{"formula": "cesium diuranate (Cs2U2O7)", "sg": "C2/m", "case": "+2.25% biaxial strain in the (001) plane, other dimensions held", "xc": "B3PW91", "computed band gap [eV]": 3.75}
{"formula": "DyCu2Sn2", "sg": "I4/mmm", "xc": "BEEF-vdW", "computed band gap [eV]": 0.00}
{"formula": "Ni7PtSn8", "sg": "P-3m1", "case": "-0.75% uniaxial strain along [1-100]", "xc": "SOGGA", "computed band gap [eV]": 0.00}
{"formula": "CdAu5Zn2", "sg": "I4/mmm", "xc": "DFT-r2SCAN", "computed band gap [eV]": 0.00}
{"formula": "In3Al2PSb4", "sg": "C2", "case": "+1.5% biaxial strain in the (001) plane", "xc": "WC", "computed band gap [eV]": 0.28}
{"formula": "LaTlS2", "sg": "Imma", "xc": "DFT-HSE06", "computed band gap [eV]": 0.61}
{"formula": "Mg4MnSTe4", "sg": "I-4", "xc": "B3PW91", "computed band gap [eV]": 3.22}
{"formula": "Lu2WMo", "sg": "P4mm", "case": "-2% biaxial strain in the (100) plane", "xc": "DFT-r2SCAN", "computed band gap [eV]": 0.00}
{"formula": "RbTaP2O8", "sg": "C2/m", "xc": "DD-RSH-CAM", "computed band gap [eV]": 7.30}
{"formula": "YTiVIr2", "sg": "I-4m2", "xc": "TM", "computed band gap [eV]": 0.00}
{"formula": "silver thiogallate (AgGaS2)", "sg": "P3m1", "case": "-1.5% uniaxial strain along [11-20]", "experiment": "unstrained AgGaS2 (chalcopyrite, I-42d): band gap = 2.64 eV", "xc": "GLLB-SC", "computed band gap [eV]": 1.47}
{"formula": "Sn2Ta2SSe7", "sg": "P3m1", "case": "+1.6% biaxial strain in the (0001) plane", "xc": "DFT (LDA)", "computed band gap [eV]": 0.00}
{"formula": "Na2AgPS4", "sg": "I-4", "xc": "B1WC", "computed band gap [eV]": 2.83}
{"formula": "WAlO4", "sg": "C2/m", "case": "+3% biaxial strain in the (100) plane", "xc": "DFT (LDA)", "computed band gap [eV]": 0.94}
{"formula": "Ga2Se3", "sg": "P61", "experiment": "Ga2Se3 (phase not stated): band gap = 1.98 eV", "xc": "GW (G0W0 from r2SCAN)", "computed band gap [eV]": 2.28}
{"formula": "Ge3Sn8C", "sg": "P3m1", "case": "+3% biaxial strain in the (0001) plane, other dimensions held", "xc": "DFT-HSE06", "computed band gap [eV]": 0.00}
{"formula": "Fr4AuBr3", "sg": "Cmmm", "xc": "r2SCAN+SOC", "computed band gap [eV]": 3.38}
{"formula": "HfH2Se2", "sg": "C2/m", "xc": "r2SCAN+D3(BJ)", "computed band gap [eV]": 0.92}
{"formula": "ZrPdCuTl", "sg": "F-43m", "xc": "LAK", "computed band gap [eV]": 0.00}
{"formula": "B8P6SbAs", "sg": "Amm2", "case": "-3.6% uniaxial strain along [001], other dimensions held", "xc": "DFT-HSE06", "computed band gap [eV]": 1.30}
{"formula": "bromine (Br)", "sg": "C2/m", "case": "at 4 GPa", "xc": "DFT (LDA)", "computed band gap [eV]": 0.00}
{"formula": "InGa2BP4", "sg": "P-42m", "xc": "PBE0", "computed band gap [eV]": 1.98}
{"formula": "Pt5S3Se6Te", "sg": "P3m1", "case": "+1.5% biaxial strain in the (0001) plane", "xc": "v2-sregTM", "computed band gap [eV]": 0.00}
{"formula": "CrSnS2", "sg": "R-3m", "case": "spins parallel", "xc": "HISS", "computed band gap [eV]": 0.00}